Simulation summary

According to EV93, a neutral missing Pd atom (V_{Pd}) (site 3 of 4) in Sr3YPd8 (Cm) (cell size N_atoms = 36) has a mean density of states in a window of roughly ±0.4 eV centred on E_F of 0.484 states/eV per atom. According to SevenNet-0 (machine-learned potential), VCr2CoRh4 (I4/mmm) has an elastic stiffness coefficient c44 of 83.31 GPa, a highest Γ-point phonon frequency of the simulation cell of 239.2 1/cm, a ΔE_mix vs. I4/mmm VCr2Rh5 and I4/mmm VCr2Co5 of 40.60 meV per atom, a VRH Poisson's ratio of 0.400, an aggregate compressional wave velocity V_P of 5.305 km s⁻¹ and a transverse elastic wave velocity in the polycrystal of 2.162 km s⁻¹. At the HSE06+D3(BJ) level, a freestanding sheet of Cu2HfSe3 (P21/m) (number of layers: 1) shows an IP of 5.38 eV. According to r2SCAN meta-GGA, monoclinic Pt3Si has a mean density of states in a window of roughly ±0.4 eV centred on E_F of 0.301 states/eV per atom. At the rSCAN level, Y2Ga4ScAlN8 (Amm2) (remark: doubtful: it includes the strain energy of another functional's geometry) shows a ΔE_mix vs. Pmm2 YGa2AlN4 and Pmm2 YGa2ScN4 of 5.614 meV per atom. At the HSE06 hybrid DFT level, the (101) surface of FePt2 (I4/mmm) (13.2 Å film) shows a calculated bandgap of 0.00 eV. According to r2SCAN meta-GGA, Mg6Zr3Sc5 (Amm2) (remark: doubtful: the cell and its end members may not have kept one structure) has a ΔE_mix vs. I4/mmm Mg3Zr4 and I4/mmm Mg3Sc4 of -18.18 meV per atom. At the AM05 level, SrCu2SnSb2 (P-3m1) shows a mean density of states in a window of roughly ±0.4 eV centred on E_F of 0.199 states/eV per atom.